Calculated properties

Q: What does hybrid DFT (HSE06) give for a Si dangling bond (backed by three N) near the interface of Si3N4 on the polar faces of GaN (5.1 Å into the amorphous Si3N4 from interface 2, the N face, (000-1), of GaN against Si3N4, total charge 0, reaction: Si-H + H′2 → Si-H′ + HH′) (remark: one path at one site in one model; a route with other bond changes is lower; not checked against measurements)?
A: The TS energy vs. isolated neutral passivated site + H<sub>2</sub>(g) is 3.19 eV.

Q: What does r²SCAN+rVV10 give for an O dangling bond (backed by one Si) near the interface of SiO2 on Si0.75Ge0.25(001) strained to Si (5.3 Å into the amorphous SiO2 from interface 1, total charge 0, reaction: O-H + H′2 → O-H′ + HH′) (remark: one path at one site in one model; the same calculation in HSE06 missed its lab check)?
A: The TS energy vs. isolated neutral passivated site + H<sub>2</sub>(g) is 2.78 eV.

Q: What does RPBE give for an N dangling bond (backed by two Ga and one Al) near the interface of Si3N4 on the polar faces of Al0.25Ga0.75N (1.0 Å into the Al0.25Ga0.75N from interface 2, the N face, (000-1), of Al0.25Ga0.75N against Si3N4, total charge 0, reaction: N-H + H′2 → N-H′ + HH′) (remark: one path at one site in one model; an end point may not be fully relaxed; more than one step, with one saddle converged; not checked against measurements)?
A: The TS energy vs. isolated neutral passivated site + H<sub>2</sub>(g) is 2.83 eV.

Q: What does hybrid DFT (HSE06) give for a Si3≡Si• dangling bond near the Al<sub>2</sub>O<sub>3</sub>/Si(001) interface (0.9 Å into the Si from interface 1, the upper (001) face of Si against Al2O3, total charge 0, reaction: Si-H + H′2 → Si-H′ + HH′) (remark: one path at one site in one model; more than one step, with one saddle converged; this method missed its lab check)?
A: The TS energy vs. isolated neutral passivated site + H<sub>2</sub>(g) is 2.03 eV.

Task: estimate the HISS result for a near-interface Si dangling-bond defect (two Ge neighbors, one O neighbor) in HfO<sub>2</sub>/SiO<sub>2</sub>/strained Si<sub>0.75</sub>Ge<sub>0.25</sub>(001) (lattice-matched in plane to Si) (0.4 Å into the Si0.75Ge0.25 from interface 4, the lower (001) face of Si0.75Ge0.25 against SiO2, total charge 0, reaction: Si-H + H′2 → Si-H′ + HH′) (remark: one path at one site in one model; the same calculation in HSE06 missed its lab check).
Answer: TS energy vs. isolated neutral passivated site + H<sub>2</sub>(g) 2.36 eV and E<sub>final</sub> − [E(isolated neutral passivated site) + E(H<sub>2</sub>, gas)] -0.14 eV

Q: What does hybrid DFT (HSE06) give for Si dangling bond (two Si and one O back bonds) near the interface of HfO<sub>2</sub> on Si(001) with a SiO<sub>2</sub> interlayer (0.5 Å into the Si from interface 4, the lower (001) face of Si against SiO2, total charge 0, reaction: Si-H + H′2 → Si-H′ + HH′) (remark: one path at one site in one model; this method missed its lab check)?
A: The TS energy vs. isolated neutral passivated site + H<sub>2</sub>(g) is 2.18 eV and the E<sub>final</sub> − [E(isolated neutral passivated site) + E(H<sub>2</sub>, gas)] is -0.11 eV.

Q: What does HISS give for a •N=Si2 center near the interface of Si<sub>3</sub>N<sub>4</sub> on Si(001) (1.6 Å into the amorphous Si3N4 from interface 1, total charge 0, reaction: N-H + H′2 → N-H′ + HH′) (remark: one path at one site in one model; an end point may not be fully relaxed; more than one step, with one saddle converged; not checked against measurements)?
A: The TS energy vs. isolated neutral passivated site + H<sub>2</sub>(g) is 3.07 eV.

Q: What does r²SCAN+rVV10 give for trivalent Ge center back-bonded to two Ge atoms and one O atom near the Ge(001)/GeO<sub>2</sub> interface (0.9 Å into the Ge from interface 1, total charge 0, reaction: Ge-H + H′2 → Ge-H′ + HH′) (remark: one path at one site in one model; an end point may not be fully relaxed; more than one step, with one saddle converged; not checked against measurements)?
A: The TS energy vs. isolated neutral passivated site + H<sub>2</sub>(g) is 2.72 eV.

Task: estimate the r²SCAN+rVV10 result for an O dangling bond (one Hf back-bond) near the a-HfO<sub>2</sub>/1L-WS<sub>2</sub> interface (1.4 Å into the amorphous HfO2 from interface 1, total charge 0, reaction: O-H + H′2 → O-H′ + HH′) (remark: one path at one site in one model; more than one step, with one saddle converged; not checked against measurements).
Answer: TS energy vs. isolated neutral passivated site + H<sub>2</sub>(g) 1.56 eV